First-principles data

GGA-PBEsol gives CuFeTa2O7 (C2) (lattice parameters set to CuFeV2O7 values) a largest local spin magnetic moment μ_spin of 3.534 μ_B.
r²SCAN predicts that Pt3NiO4 (R-3) has a largest local spin magnetic moment μ_spin of 1.590 μ_B.